With r2SCAN, we obtain for monoclinic Cs3LiSn4 [P21] a ρ_calc of 3.93 g cm⁻³, an energy above the lowest-energy combination of other phases of 17 meV atom⁻¹ and a cohesive energy of the solid of 2.49 eV atom⁻¹.
With r2SCAN, we obtain for U2Cr [P6/mmm] (no spin) a ρ_calc of 17.83 g cm⁻³, a cohesive energy of the solid of 4.65 eV atom⁻¹ and a DOS at the Fermi level of 1.155 per eV per atom.
Calculations on cubic BaPd [Pm-3m] with PBE yield a ρ_calc of 6.84 g cm⁻³, an energy above the lowest-energy combination of other phases of 72 meV atom⁻¹, a cohesive energy of the solid of 3.29 eV atom⁻¹ and a DOS at the Fermi level of 0.06 per eV per atom.
Calculations on C15b AuBe5 with PBE yield a ρ_calc of 7.03 g cm⁻³, an energy above the lowest-energy combination of other phases of -5 meV atom⁻¹, a cohesive energy of the solid of 3.71 eV atom⁻¹ and a DOS at the Fermi level of 0.16 per eV per atom.